Calculated properties

formula  space group  system  theory  remark  result
monoclinic zirconia  -  F–Ga defect pair (F_O–Ga_Zr), charge -2, on the O site with 3 Zr at 2.05 to 2.16 Å, atom: F with 2 Zr at 2.07 to 2.21 Å, 1 Ga at 2.34 Å and 1 O at 2.46 Å, part of the defect  PBEsol ΔSCF on r²SCAN geometries  such values missed their lab check, which had only other elements  core-level F 1s binding-energy shift (relative to F on O's site at charge +1) -1.35 eV
amorphous SiO2 bearing 4.1 OH groups per square nanometer  -  F atom (in a molecule with no bond to the surface; bonded to C; F-C 1.36 Å; one of 2 alike) of intact adsorbed hexafluorobutadiene, adsorbed at a surface density of 0.69 × 10¹⁴ per cm²  r²SCAN ΔSCF on r²SCAN+rVV10 geometries  not checked against measurements; one small patch, and a learned potential made the glass; the surface is metastable, as it has a lower form  core-level F 1s binding-energy shift (relative to F bonded to C in gaseous C4F6, F-C 1.35 Å) -0.67 eV; initial-state part of the F 1s shift (relative to F bonded to C in gaseous C4F6, F-C 1.35 Å) 0.18 eV; final-state (screening) part of the F 1s shift (relative to F bonded to C in gaseous C4F6, F-C 1.35 Å) -0.85 eV
clean InAs(110)  -  F atom (in F5W; bonded to W; F-W 1.90 Å; one of 4 alike) of the adsorbed product of the step WF6 → WF5* + F*, adsorbed at a surface density of 0.64 × 10¹⁴ per cm²  HSE06 ΔSCF on r²SCAN+rVV10 geometries  not checked against measurements; the product may have lower forms; less sure, as electrons probably drifted into a level that the hole pulls down  core-level F 1s binding-energy shift (relative to F bonded to W in gaseous WF6) -3.49 eV
amorphous HfO2 with 6.7 OH per nm²  -  F atom (bonded to C; one of 5 alike) of intact adsorbed hexafluoroacetylacetone (enol), coverage 0.84 per nm²  PBEsol ΔSCF on r²SCAN+rVV10 geometries  not checked against measurements; one small patch, and a learned potential made the glass; at best metastable, as a reacted form is lower; a bond of the surface opens  core-level F 1s binding-energy shift (relative to F bonded to C in gaseous Hhfac, a mean over 5 such atoms) -1.59 eV
rock-salt magnesium oxide  -  F–Li defect pair (F_O–Li_Mg), charge 0, atom: F with 5 Mg at 2.12 to 2.19 Å and 1 Li at 2.34 Å, part of the defect  HSE06 ΔSCF on r²SCAN geometries  such values missed their lab check, which had only other elements  core-level F 1s binding-energy shift (relative to F on O's site at charge +1) -0.68 eV
bare TiN(100)  -  F atom (bonded to C, and to Ti of the surface; one of 2 alike) of intact adsorbed CF2, coverage 0.86 per nm²  r²SCAN ΔSCF on r²SCAN+rVV10 geometries  not checked against measurements  core-level F 1s binding-energy shift (relative to F bonded to C in gaseous CF2, after adding the adsorbate-free surface's work function) -6.34 eV; initial-state part of the F 1s shift (relative to F bonded to C in gaseous CF2, after adding the adsorbate-free surface's work function) -2.69 eV; final-state (screening) part of the F 1s shift (relative to F bonded to C in gaseous CF2, after adding the adsorbate-free surface's work function) -3.65 eV
pristine (0001) facet of α-phase Al2O3  -  F atom (bonded to Al of the surface) of intact adsorbed SF4, adsorbed at a surface density of 0.73 × 10¹⁴ per cm²  PBEsol ΔSCF on r²SCAN+rVV10 geometries  not checked against measurements; partly dissociated, with a bond stretched by over 18%; at best metastable, as a reacted form is lower; less sure, as electrons probably drifted into a level that the hole pulls down  core-level F 1s binding-energy shift (relative to F bonded to S in gaseous SF4, 1.66 Å from its heavy neighbour) -1.99 eV
4H-silicon carbide  -  S–F defect pair (S_C–F_i), 4H polytype, charge -1, on the C site with 4 Si at 1.88 to 1.90 Å, atom: F with 3 Si at 1.88 to 1.93 Å, 5 C at 2.29 to 2.35 Å and 1 S at 2.32 Å, part of the defect  r²SCAN ΔSCF  such values missed their lab check, which had only other elements  core-level F 1s binding-energy shift (relative to F on C's site at charge +1) -2.64 eV; initial-state part of the F 1s shift (relative to F on C's site at charge +1) -2.61 eV; final-state (screening) part of the F 1s shift (relative to F on C's site at charge +1) -0.03 eV
clean C54 TiSi2(001) surface  -  F atom (bonded to Ti; one of 2 alike) of intact adsorbed TiF4, adsorbed at a surface density of 0.64 × 10¹⁴ per cm²  r²SCAN ΔSCF on r²SCAN+rVV10 geometries  not checked against measurements; the thin slab distorts; the surface is metastable, as it has a lower form  core-level F 1s binding-energy shift (relative to F bonded to Ti in gaseous TiF4, after adding the adsorbate-free surface's work function) -5.11 eV; initial-state part of the F 1s shift (relative to F bonded to Ti in gaseous TiF4, after adding the adsorbate-free surface's work function) -2.32 eV; final-state (screening) part of the F 1s shift (relative to F bonded to Ti in gaseous TiF4, after adding the adsorbate-free surface's work function) -2.79 eV
hydroxylated wurtzite ZnO(10-10), with 3.0 terminal OH, 3.0 bridging OH and 3.0 H2O per nm² of surface  -  F atom (in F5W; bonded to W) of the adsorbed product of the step O-H* + WF6 → O-WF5* + HF, adsorbed at a surface density of 0.75 × 10¹⁴ per cm²  PBEsol ΔSCF on r²SCAN+rVV10 geometries  not checked against measurements; the product may have lower forms; less sure, as electrons probably drifted into a level that the hole pulls down  core-level F 1s binding-energy shift (relative to F bonded to W in gaseous WF6) -3.63 eV
Si0.5Ge0.5(100) with OH and H coadsorbed at the Si and Ge sites, respectively, of every dimer, on alternate sides of the row  -  F atom (bonded to Si of the surface) of reacted XeF2 (split into Xe (with no bond to the surface), F (on Ge) and F (on Si)), adsorbed at a surface density of 0.82 × 10¹⁴ per cm²  r²SCAN ΔSCF on r²SCAN+rVV10 geometries  not checked against measurements; one random arrangement of the alloy; other products may be lower  core-level F 1s binding-energy shift (relative to F bonded to Xe in gaseous XeF2) -1.07 eV; initial-state part of the F 1s shift (relative to F bonded to Xe in gaseous XeF2) 0.13 eV; final-state (screening) part of the F 1s shift (relative to F bonded to Xe in gaseous XeF2) -1.20 eV
uncovered, distorted (100) face of TaN in its cubic phase  -  F atom (bonded to Si, and to Ta of the surface; one of 3 alike) of intact adsorbed SiF4, adsorbed at a surface density of 0.65 × 10¹⁴ per cm²  RPBE ΔSCF on r²SCAN+rVV10 geometries  not checked against measurements; the thin slab distorts; the surface is metastable, as it has a lower form; partly dissociated, with a bond stretched by over 18%; the slab is probably too thin, so it may be 0.4 eV off  core-level F 1s binding-energy shift (relative to F bonded to Si in gaseous SiF4, after adding the adsorbate-free surface's work function) -5.44 eV
clean GaN(10-10)  -  F atom (bonded to B, and to Ga of the surface) of intact adsorbed BF3, adsorbed at a surface density of 1.01 × 10¹⁴ per cm²  PBEsol ΔSCF on r²SCAN+rVV10 geometries  not checked against measurements; partly dissociated, with a bond stretched by over 18%  core-level F 1s binding-energy shift (relative to F bonded to B in gaseous BF3) -4.02 eV
uncovered (111) face of copper  -  F atom (bonded to 3 Cu of the surface) of the adsorbed product of the step MoF6 → MoF5* + F*, adsorbed at a surface density of 1.14 × 10¹⁴ per cm²  RPBE ΔSCF on r²SCAN+rVV10 geometries  not checked against measurements; may be in another magnetic state; the product may have lower forms  core-level F 1s binding-energy shift (relative to F bonded to Mo in gaseous MoF6, after adding the adsorbate-free surface's work function) -5.50 eV
clean β-Si3N4(0001) surface  -  F atom (bonded to Si of the surface; F-surface Si 1.58 Å) of reacted CF4 (split into CF2 (on N) and 2 × F (on Si)), adsorbed at a surface density of 0.67 × 10¹⁴ per cm²  PBEsol ΔSCF on r²SCAN+rVV10 geometries  not checked against measurements; the surface is metastable, as it has a lower form; other products may be lower  core-level F 1s binding-energy shift (relative to F bonded to C in gaseous CF4) -4.26 eV
bixbyite indium oxide  Ia-3  Zr–F defect pair (Zr_In–F_i), charge 0, on the In site with 6 O at 2.13 to 2.23 Å, atom: F with 1 Zr at 2.12 Å, 3 In at 2.21 to 2.73 Å and 6 O at 2.36 to 2.68 Å, part of the defect  HSE06 ΔSCF on r²SCAN geometries  such values missed their lab check, which had only other elements  core-level F 1s binding-energy shift (relative to F on O's site at charge +1) -1.28 eV